Computed values

With transition-state theory on optB88-vdW//r²SCAN+rVV10 (no better than guessing on published processes), we obtain for the initial uptake of MoCl5 after the inhibitor HCOOH (100 Pa; a layer with a one-molecule gap in each cell wherever it stays) on clean Mo(110) compared with amorphous SiO2 with an OH density of 4.1 nm⁻² (precursor supplied at 10 Pa) (remark: r2SCAN+rVV10 missed its lab check on sticking probabilities; first steps on ideal surfaces, not a film's selectivity; one patch of a glass that a learned potential made; the limits are for a further step that takes 1 s or no time; the slab has a lower form; this approach missed its lab check on selectivity; uptake on SiO2 may be too low) a minimum log10 ratio of the uptake rate on Mo(110) to that on SiO2 at 250 °C of 6.8 and an upper bound of log_10(r_Mo(110)/r_SiO2), r = uptake rate, at 250 °C of 11.6.